Computed values

Ba2ZnGa in P21/m was studied in r2SCAN, where its net magnetic moment μ equals 0.1 μB/atom.